DFT results

crystal & space group & case & functional & lowest ω$_{opt}$(Γ) (< 0 if imaginary) [cm^-1] \\
\hline
triclinic C$_{10}$H$_{8}$ClN$_{3}$ & P$\bar{1}$ & - & r2SCAN+D3(BJ) & 30.94 \\
triclinic C$_{4}$H$_{12}$I$_{4}$N$_{2}$ & P$\bar{1}$ & P = 1.5 GPa & HSE06 & 43.22 \\
VNi & Pmma & - & SevenNet-0 (machine-learned potential) & 39.52 \\
tetragonal Sc$_{3}$Pt$_{2}$Ag & P4/mmm & - & MACE-MPA-0 (machine-learned potential) & 59.20 \\
rhombohedral In$_{4}$Al$_{3}$NAs$_{6}$ & R3m & - & PET-OMat-S (machine-learned potential) & 27.69 \\
rhombohedral HgGaSbSe & R3m & - & SevenNet-l3i5 (machine-learned potential) & 29.98 \\
B2Al5As4P3 & R3m & - & PET-OMat-S (machine-learned potential) & 45.89 \\
orthorhombic CH$_{3}$SiNO & Pnma & P = 6 GPa & rVV10 & 83.21 \\
monoclinic BaCaFeN$_{2}$ & C2/m & - & PET-OMat-S (machine-learned potential) & 82.52 \\
GaAsS4 & I-4 & - & HISS+SOC & 94.07 \\
MnRh2SO8 & P2/m & - & MACE-MPA-0 (machine-learned potential) & 65.54 \\
Li2AlGaSSe3 & P1 & - & MACE-MPA-0 (machine-learned potential) & 77.40 \\
hexagonal ordered Hg$_{0.5}$Zn$_{0.5}$S & P6$_{3}$mc & fixed HgZnSe$_{2}$ cell & Stillinger-Weber (force field) & 41.30 \\
triclinic C$_{6}$H$_{12}$N$_{2}$S$_{4}$ & P$\bar{1}$ & - & rVV10 & 68.35 \\
tetragonal V$_{7}$Mn & I4/mmm & - & MACE-MPA-0 (machine-learned potential) & 162.5 \\
orthorhombic Li$_{2}$HgSnS$_{2}$Se$_{2}$ & Fmm2 & - & LDA & 39.03 \\
orthorhombic ordered In$_{0.25}$Al$_{0.75}$P$_{0.75}$Sb$_{0.25}$ & Pmm2 & - & rev-vdW-DF2 & 65.15 \\
tetragonal Nb$_{2}$Ag & I4/mmm & - & MACE-MPA-0 (machine-learned potential) & 90.34 \\
rhombohedral ZrTeHI & R3m & - & PET-OMat-S+D3(BJ) (machine-learned potential) & 94.45 \\
NiAl2Cu3 & Pmmm & - & r2SCAN & 137.5 \\
tetragonal FePdAl$_{2}$ & P4/mmm & fixed FeNiAl$_{2}$ cell & r2SCAN & 182.3 \\
monoclinic In$_{2}$GaP$_{2}$As & Cm & - & PET-MAD-S 1.6 (machine-learned potential) & 64.49 \\
orthorhombic FeCoNi$_{2}$ & Pmm2 & - & EAM (force field) & 148.3 \\
monoclinic V$_{2}$FeCo$_{3}$ & C2 & - & PET-OMat-S (machine-learned potential) & 100.2 \\